DFT results

Q: What does r2SCAN+U give for MgFe₂Ti₂SnP₆O₂₄ (R3, #146)?
A: The net magnetic moment μ is 0.00 μB per atom.

Q: What does r2SCAN give for AlNiHf (P6̄2m, #189)?
A: The net magnetic moment μ is 0.00 μB per atom.

Q: What does r2SCAN+rVV10 give for CN (R-3m)?
A: The net magnetic moment μ is 0.00 μB per atom.

Task: estimate the r2SCAN+U result for CuSr₂F₆ (Cmce, #64) (remark: the magnetic order is undecided).
Answer: net magnetic moment μ 0.11 μB per atom